Compound	Space group	Theory	mn* parallel to the (001) plane [m₀]	Conduction-band effective mass along c [m₀]
cerium oxyselenide (Ce₂O₂Se)	No. 164	r2SCAN	4.1	13